Task: estimate the PBEsol result for the point defect Ga_Nb in NbSi₃C₄ in P3m1 (1 out of 4).
Answer: ΔE_sub 0.03 eV

Q: What does PBEsol give for CuBe₃ (001) in C2/m (12.8 Å thick film)?
A: The average DOS within approximately ±0.2 eV of the Fermi level is 0.180 states/eV per atom.

Q: What does r2SCAN give for SnGeSi₂O₈ in P3?
A: The conduction-band effective mass is 0.59 m0.

Q: What does revPBE give for WGeSi (100) in I4mm (4.9 Å thick film)?
A: The theoretical bandgap energy is 0.00 eV.

Q: What does PET-OMat-S (machine-learned potential) give for the point defect Co_Ag in In₃Ag in P6₃/mmc (1 out of 6)?
A: The ΔE_sub is 1.06 eV.

Task: estimate the PBE result for NbTiCN in P3m1.
Answer: average DOS within approximately ±0.2 eV of the Fermi level 0.733 states/eV per atom and avg. Fermi velocity v_F 2.464 10⁵ m/s

Q: What does PBEsol give for Sn₂CuCo (10-10) in P-3m1 (6.9 Å thick film)?
A: The work function is 4.27 eV.

Task: estimate the PET-OMAD-S (machine-learned potential) result for MgZnAl8Hf2N12 in Cm (remark: doubtful: the cell and its end members may not have kept one structure).
Answer: energy relative to the composition-weighted average of MgAl₄HfN₆ and ZnAl₄HfN₆ in their Cm forms 0.456 meV atom⁻¹

Q: What does PBEsol give for VTaO₅ in Pmn2₁?
A: The theoretical bandgap energy is 1.62 eV.

Q: What does PBEsol give for FeCo (001) in P2/c (3.4 Å thick film)?
A: The surface energy per unit area is 2.84 J m⁻².

Task: estimate the PBE result for Ta₃ZrC₄ (010) in P2₁/m (6.4 Å thick film).
Answer: work function 3.95 eV

Q: What does PBE give for a sheet of Ge₂SSe?
A: The CBM depth below vacuum is 3.27 eV.